First-principles data

Within r²SCAN, HfO2 in the tetragonal P42/nmc structure with Sc replacing 12.5% of the cations and F replacing 6.25% of the anions (stress-free, one quasi-random Hf28Sc4O60F4 cell) (remark: the same calculation in r2SCAN+rVV10 missed its lab check; the tetragonal cell is distorted, and is tetragonal only on average) is found to have an energy relative to the polar Pca21 phase of 50.9 meV per formula unit.
Within r²SCAN, antipolar orthorhombic (Pbca) Hf0.25Zr0.75O2 with uncompensated vacancies on 6.25% of the O sites (stress-free, one quasi-random Zr24Hf8O60 cell) (remark: not checked against measurements) is found to have an energy relative to the polar Pca21 phase of -13.6 meV per formula unit.
t-phase Hf0.5Zr0.5O2 (space group P42/nmc) with 12.5 cation% Ce (stress-free, one quasi-random Hf14Zr14Ce4O64 cell) was studied in r2SCAN+rVV10 (remark: this method missed its lab check), where its energy relative to the polar Pca21 phase equals 30.6 meV per formula unit.
Within LDA, antipolar orthorhombic (Pbca) ZrO2 with Nb on 12.5% of the cation sites and N on 6.25% of the anion sites (stress-free, one quasi-random Zr28Nb4O60N4 cell) (remark: not checked against measurements) is found to have an energy relative to the polar Pca21 phase of -4.9 meV per formula unit.
Within r2SCAN+rVV10, antipolar Pbca HfO2 with a cation-site Sc fraction of 6.25% and O-site vacancy fractions of 1.56% compensating plus 3.12% uncompensated (stress-free, one quasi-random Hf30Sc2O61 cell) (remark: not checked against measurements) is found to have an energy relative to the polar Pca21 phase of -15.4 meV per formula unit.
Within PBEsol, Hf0.5Zr0.5O2, tetragonal, S.G. P42/nmc, cation sites 12.5% La and 12.5% Nb (stress-free, one quasi-random Hf12Zr12La4Nb4O64 cell) (remark: the same calculation in r2SCAN+rVV10 missed its lab check) is found to have an energy relative to the polar Pca21 phase of -35.8 meV per formula unit.
HfO2, tetragonal, S.G. P42/nmc, cation sites 3.12% Gd and 3.12% Ta (stress-free, one quasi-random Hf30GdTaO64 cell) was studied in r2SCAN+rVV10 (remark: this method missed its lab check), where its energy relative to the polar Pca21 phase equals 71.4 meV per formula unit.
Within PBEsol, P42/nmc-phase HfO2 with 12.5% Ce on the cation sublattice, dopants filling neighbouring cation planes one by one, the planes normal to the b axis of the polar phase (stress-free, Hf28Ce4O64 cell) (remark: the same calculation in r2SCAN+rVV10 missed its lab check) is found to have an energy relative to the polar Pca21 phase of 44.9 meV per formula unit.
Within r2SCAN+rVV10, monoclinic (P21/c) HfO2 where Al and Ti occupy 6.25% and 3.12% of the cation sites and compensating vacancies occupy 1.56% of the O sites (stress-free, one quasi-random Hf29Al2TiO63 cell) (remark: not checked against measurements) is found to have an energy relative to the polar Pca21 phase of -37.2 meV per formula unit.
Within PBEsol, the non-polar Pbcn phase of HfO2 with 12.5% of the cations replaced by Sn (stress-free, one quasi-random Hf28Sn4O64 cell) (remark: not checked against measurements) is found to have an energy relative to the polar Pca21 phase of 21.6 meV per formula unit.
Within r2SCAN+rVV10, monoclinic (P21/c) ZrO2 where La and Ti occupy 6.25% and 3.12% of the cation sites and compensating vacancies occupy 1.56% of the O sites (stress-free, one quasi-random Zr29La2TiO63 cell) (remark: not checked against measurements) is found to have an energy relative to the polar Pca21 phase of -13.7 meV per formula unit.
antipolar Hf0.25Zr0.75O2, orthorhombic, SG 61 (Pbca) (stress-free, one quasi-random Zr24Hf8O64 cell) was studied in r²SCAN (remark: not checked against measurements), where its energy relative to the polar Pca21 phase equals -11.5 meV per formula unit.
Sc,Ta co-doped antipolar orthorhombic Pbca HfO2 with 12.5% Sc and 12.5% Ta on the cation sites (stress-free, one quasi-random Hf24Sc4Ta4O64 cell) was studied in LDA (remark: not checked against measurements), where its energy relative to the polar Pca21 phase equals -18.5 meV per formula unit.
Within HSE06 on r2SCAN+rVV10 geometries, monoclinic (P21/c) ZrO2 with Y on 12.5% of cation sites and F on 6.25% of anion sites (stress-free, one quasi-random Zr28Y4O60F4 cell) (remark: not checked against measurements) is found to have an energy relative to the polar Pca21 phase of -57.5 meV per formula unit.
antipolar Pbca HfO2 co-doped with 6.25% La and 3.12% Ce on the cation sublattice and charge-compensated by 1.56% vacancies on the O sublattice (stress-free, one quasi-random Hf29La2CeO63 cell) was studied in HSE06 on r2SCAN+rVV10 geometries (remark: not checked against measurements), where its energy relative to the polar Pca21 phase equals -5.5 meV per formula unit.
antipolar Pbca Hf0.5Zr0.5O2 co-doped with 3.12% La and 3.12% Y on the cation sublattice and charge-compensated by 1.56% vacancies on the O sublattice (stress-free, one quasi-random Hf15Zr15LaYO63 cell) was studied in r2SCAN+rVV10 (remark: not checked against measurements), where its energy relative to the polar Pca21 phase equals -14.7 meV per formula unit.
Within LDA, tetragonal (P42/nmc) ZrO2 with Fe on 12.5% of the cation sites and compensating vacancies on 3.12% of the O sites (stress-free, one quasi-random Zr28Fe4O62 cell) (remark: the same calculation in r2SCAN+rVV10 missed its lab check; the tetragonal cell is distorted, and is tetragonal only on average) is found to have an energy relative to the polar Pca21 phase of -40.1 meV per formula unit.
monoclinic ZrO2 (space group P21/c) with silicon at a cation fraction of 12.5% filling one adjacent cation plane after another, the planes being normal to the polar phase's a axis (stress-free, Zr28Si4O64 cell) was studied in HSE06 on r2SCAN+rVV10 geometries (remark: not checked against measurements), where its energy relative to the polar Pca21 phase equals -45.3 meV per formula unit.
Sr:HfO2 in the antipolar Pbca phase, 6.25 cation% Sr, with compensating V_O on 3.12% of O sites (stress-free, one quasi-random Hf30Sr2O62 cell) was studied in HSE06 on r2SCAN+rVV10 geometries (remark: not checked against measurements), where its energy relative to the polar Pca21 phase equals -23.4 meV per formula unit.
Within HSE06 on r2SCAN+rVV10 geometries, antipolar Pbca HfO2 with a cation-site Al fraction of 6.25% and O-site vacancy fractions of 1.56% compensating plus 1.56% uncompensated (stress-free, one quasi-random Hf30Al2O62 cell) (remark: not checked against measurements) is found to have an energy relative to the polar Pca21 phase of 20.6 meV per formula unit.
ZrO2 in the tetragonal P42/nmc structure with Al replacing 3.12% of the cations and F replacing 1.56% of the anions (stress-free, one quasi-random Zr31AlO63F cell) was studied in r²SCAN (remark: the same calculation in r2SCAN+rVV10 missed its lab check), where its energy relative to the polar Pca21 phase equals 20.0 meV per formula unit.
Zn:Hf0.5Zr0.5O2 in the antipolar Pbca phase, 9.38 cation% Zn, with compensating V_O on 4.69% of O sites (stress-free, one quasi-random Zr15Hf14Zn3O61 cell) was studied in HSE06 on r2SCAN+rVV10 geometries (remark: not checked against measurements), where its energy relative to the polar Pca21 phase equals -8.4 meV per formula unit.
Within r2SCAN+rVV10, monoclinic (P21/c) HfO2 with Si on 6.25% of the cation sites, the dopants successively filling adjacent cation planes perpendicular to the polar phase's b axis (stress-free, Hf30Si2O64 cell) (remark: not checked against measurements) is found to have an energy relative to the polar Pca21 phase of -39.9 meV per formula unit.
Within HSE06 on r2SCAN+rVV10 geometries, t-phase ZrO2 (space group P42/nmc) with 25 cation% Ce (stress-free, one quasi-random Zr24Ce8O64 cell) (remark: the same calculation in r2SCAN+rVV10 missed its lab check; the polar phase is strongly distorted) is found to have an energy relative to the polar Pca21 phase of -6.6 meV per formula unit.